formula  symmetry  case  theory  remark  γ_surf [J m-2]
V7Ru (100)  I4/mmm, no. 139  t_film = 10.5 Å  HSE12  doubtful: it includes the strain energy of another functional's geometry  2.98
SrIn2Bi (001)  Pmmn, no. 59  t_film = 15.2 Å  MS0  doubtful: it includes the strain energy of another functional's geometry  0.47
Ba8Au2P (110)  C2/m, no. 12  t_film = 15.9 Å  MACE-MPA-0 (machine-learned potential)  -  0.27
Ba2Pb (001)  Pnma, no. 62  t_film = 21.2 Å  PBEsol  -  0.72
Bi2S3 (bismuth sulfide)  R-3c, no. 167  (0001) surface, t_film = 9.3 Å  HSE06  -  0.32
USb  Pm-3m  (110) surface, 15.6 Å film  LDA  doubtful: it includes the strain energy of another functional's geometry  1.04
AgCu4 (110)  P4/nmm, no. 129  t_film = 7.6 Å  HSE06  doubtful: it includes the strain energy of another functional's geometry  1.19
VIr2Al8  Immm  (001) surface, 11.1 Å film  r2SCAN  -  2.12
NbIr2  I41/amd  (001) surface, 6.0 Å film  LDA (VWN)  doubtful: it includes the strain energy of another functional's geometry  3.38
Sc2RuBi (110)  P4/mmm, no. 123  t_film = 6.9 Å  HSE06  doubtful: it includes the strain energy of another functional's geometry  1.30
Cd2SeTe (100)  Pmn2_1, no. 31  t_film = 8.9 Å  SevenNet-0 (machine-learned potential)  -  0.18
Rb2Pd3S4 (010)  Fddd, no. 70  t_film = 5.4 Å  HSE06  doubtful: it includes the strain energy of another functional's geometry  0.74